Within r2SCAN meta-GGA, Ag substituting for Al (site 1 of 3) in TiAl2 in Cmmm (1 in 24) is found to have an a of 3.924 Å, a b of 12.13 Å, a lattice constant c of 3.975 Å, a ⟨d⟩ from the doped site to its 12 NNs of 2.821 Å and a per-atom volume change ΔV/V$_{0}$ of 0.346 %. Within r2SCAN meta-GGA, Pb substituting for Ga (next to 1 P and 3 Sb) in InGa4P2Sb3 in Cm (1 in 12) is found to have an a of 7.237 Å, a b of 21.65 Å, a lattice constant c of 4.209 Å, a ⟨d⟩ from the doped site to its 4 NNs of 2.861 Å and a per-atom volume change ΔV/V$_{0}$ of 2.502 %. Within r2SCAN meta-GGA, a gallium-for-indium substitution (Ga$_{In}$) in AlInSc$_{2}$C in P4/mmm, no. 123 (1 out of 6) is found to have an a of 4.596 Å, a lattice constant c of 3.987 Å, a ⟨d⟩ from the doped site to its 12 NNs of 3.077 Å and a per-atom volume change ΔV/V$_{0}$ of -0.975 %. Within HSE06 hybrid DFT, HgAg$_{2}$GeSe$_{2}$Te$_{2}$ in C2, no. 5 is found to have an a of 8.848 Å, a b of 12.00 Å, a lattice constant c of 6.217 Å, a ρ$_{calc}$ of 6.329 g/cm^3, a mean nearest-neighbor separation of 2.564 Å and an average bond length from Ge to its 4 closest atoms of 2.494 Å.